* Ti2RhPt6 (C2/m): r²SCAN mean Bader basin volume (Ti) 8.8 Å³, mean Bader basin volume (Rh) 14.7 Å³, mean Bader basin volume (Pt) 17.1 Å³
* ZrCoCuIn (F-43m): r²SCAN mean Bader basin volume (Zr) 14.3 Å³, mean Bader basin volume (Co) 16.1 Å³, mean Bader basin volume (Cu) 15.5 Å³, mean Bader basin volume (In) 18.6 Å³
* Ag14InSb (Amm2): r²SCAN mean Bader basin volume (Ag) 17.9 Å³, mean Bader basin volume (In) 18.4 Å³, mean Bader basin volume (Sb) 22.4 Å³
* C12H14O6 (P21/c): r²SCAN+rVV10 mean Bader basin volume (C) 8.2 Å³, mean Bader basin volume (H) 5.5 Å³, mean Bader basin volume (O) 15.5 Å³
* Rb2OsF8 (Imm2): r²SCAN mean Bader basin volume (Rb) 26.5 Å³, mean Bader basin volume (Os) 9.1 Å³, mean Bader basin volume (F) 14.6 Å³
* Ba3AgF7 (Cmcm): r²SCAN mean Bader basin volume (Ag) 18.7 Å³, mean Bader basin volume (Ba) 23.6 Å³, mean Bader basin volume (F) 15.0 Å³
* Sr2PdZn3Ga4 (P-4m2): r²SCAN mean Bader basin volume (Sr) 19.0 Å³, mean Bader basin volume (Pd) 22.9 Å³, mean Bader basin volume (Zn) 19.1 Å³, mean Bader basin volume (Ga) 20.8 Å³
* BaLaAuSe2S (Cmcm): r²SCAN+rVV10 mean Bader basin volume (Ba) 26.6 Å³, mean Bader basin volume (La) 20.8 Å³, mean Bader basin volume (Au) 23.8 Å³, mean Bader basin volume (Se) 32.7 Å³, mean Bader basin volume (S) 25.6 Å³
* Ba3AsP (P2_1/c): r²SCAN+rVV10 mean Bader basin volume (Ba) 31.4 Å³, mean Bader basin volume (As) 46.5 Å³, mean Bader basin volume (P) 44.9 Å³
* Ni4Ge3Te (Pmm2): r²SCAN mean Bader basin volume (Ni) 12.1 Å³, mean Bader basin volume (Ge) 16.1 Å³, mean Bader basin volume (Te) 21.4 Å³
* Ba2Pd2Zn (C2/c): r²SCAN mean Bader basin volume (Ba) 28.0 Å³, mean Bader basin volume (Pd) 26.8 Å³, mean Bader basin volume (Zn) 22.6 Å³
* EuZnIO6 (P312): r²SCAN mean Bader basin volume (Eu) 16.0 Å³, mean Bader basin volume (Zn) 8.7 Å³, mean Bader basin volume (I) 8.3 Å³, mean Bader basin volume (O) 13.9 Å³
* NiSc2N2 (I4/mmm): r²SCAN mean Bader basin volume (Ni) 15.9 Å³, mean Bader basin volume (Sc) 9.0 Å³, mean Bader basin volume (N) 12.3 Å³
* La2PdPt3P4 (P-4m2): r²SCAN mean Bader basin volume (La) 20.0 Å³, mean Bader basin volume (Pd) 17.2 Å³, mean Bader basin volume (Pt) 19.8 Å³, mean Bader basin volume (P) 15.9 Å³
* Bi3AlTe6 (Cmc2_1): r²SCAN+rVV10 mean Bader basin volume (Bi) 27.5 Å³, mean Bader basin volume (Al) 8.9 Å³, mean Bader basin volume (Te) 41.9 Å³
* C12H15Cl2NO4 (P-1): r²SCAN+rVV10 mean Bader basin volume (C) 8.4 Å³, mean Bader basin volume (H) 5.6 Å³, mean Bader basin volume (O) 15.6 Å³, mean Bader basin volume (N) 10.6 Å³, mean Bader basin volume (Cl) 29.1 Å³
* Ba2Fe4CP3 (Amm2): r²SCAN mean Bader basin volume (Ba) 25.3 Å³, mean Bader basin volume (Fe) 11.6 Å³, mean Bader basin volume (C) 15.4 Å³, mean Bader basin volume (P) 22.1 Å³
* La6MgCo2 (Immm): r²SCAN mean Bader basin volume (La) 31.2 Å³, mean Bader basin volume (Mg) 28.2 Å³, mean Bader basin volume (Co) 24.9 Å³
* Sc4Ru7Ge6 (Im-3m): r²SCAN mean Bader basin volume (Sc) 10.3 Å³, mean Bader basin volume (Ru) 17.9 Å³, mean Bader basin volume (Ge) 16.7 Å³
* V2RhPt8 (C2/m): r²SCAN mean Bader basin volume (V) 8.9 Å³, mean Bader basin volume (Rh) 13.9 Å³, mean Bader basin volume (Pt) 16.3 Å³
* LiTl3Sb2Se6 (C2/m): r²SCAN+rVV10 mean Bader basin volume (Li) 4.0 Å³, mean Bader basin volume (Tl) 26.8 Å³, mean Bader basin volume (Sb) 21.5 Å³, mean Bader basin volume (Se) 30.5 Å³
* Zr3Ru4Ga (P4/mmm): r²SCAN mean Bader basin volume (Zr) 12.7 Å³, mean Bader basin volume (Ru) 20.1 Å³, mean Bader basin volume (Ga) 12.7 Å³
* C6H10N4O8S2Zn (P-1): r²SCAN+rVV10 mean Bader basin volume (Zn) 8.9 Å³, mean Bader basin volume (C) 9.9 Å³, mean Bader basin volume (O) 16.3 Å³, mean Bader basin volume (N) 12.0 Å³, mean Bader basin volume (H) 3.3 Å³, mean Bader basin volume (S) 5.0 Å³
* Mg15Fe (P-6m2): r²SCAN mean Bader basin volume (Mg) 17.1 Å³, mean Bader basin volume (Fe) 62.3 Å³
* MgZrFe4 (F-43m): r²SCAN mean Bader basin volume (Mg) 5.7 Å³, mean Bader basin volume (Zr) 15.3 Å³, mean Bader basin volume (Fe) 16.4 Å³
* LaNi4Al (P-6m2): r²SCAN mean Bader basin volume (La) 20.2 Å³, mean Bader basin volume (Ni) 15.1 Å³, mean Bader basin volume (Al) 7.9 Å³
* MgTaNi2 (P4/mmm): r²SCAN mean Bader basin volume (Ta) 14.3 Å³, mean Bader basin volume (Ni) 17.9 Å³, mean Bader basin volume (Mg) 5.5 Å³
* CaFe3Si4O12 (C2): r²SCAN+U mean Bader basin volume (Ca) 11.3 Å³, mean Bader basin volume (Fe) 10.0 Å³, mean Bader basin volume (Si) 2.8 Å³, mean Bader basin volume (O) 14.3 Å³
* SrLa4Te6 (Cmcm): r²SCAN+rVV10 mean Bader basin volume (Sr) 21.4 Å³, mean Bader basin volume (La) 24.3 Å³, mean Bader basin volume (Te) 46.7 Å³
* La2Pd4AuP3 (P-4m2): r²SCAN mean Bader basin volume (La) 20.7 Å³, mean Bader basin volume (Pd) 17.8 Å³, mean Bader basin volume (Au) 20.4 Å³, mean Bader basin volume (P) 17.9 Å³
* Ca8Al2Sn (Immm): r²SCAN mean Bader basin volume (Ca) 18.8 Å³, mean Bader basin volume (Al) 65.2 Å³, mean Bader basin volume (Sn) 65.8 Å³
* Na2AgPdCl6 (P1): r²SCAN mean Bader basin volume (Na) 9.7 Å³, mean Bader basin volume (Ag) 18.2 Å³, mean Bader basin volume (Pd) 14.5 Å³, mean Bader basin volume (Cl) 29.8 Å³